First-principles data

- SnC [P63mc]: PBEsol average volume per atom 15.9 A^3/atom